Simulation summary

With r2SCAN, we obtain for CoRh₆Ir (No. 123) a resistivity times mean free path along worst axis of 7.91 ×10⁻¹⁶ Ω m². With r2SCAN, we obtain for ScNiAlN (No. 129) a resistivity times mean free path along worst axis of 21.8 ×10⁻¹⁶ Ω m².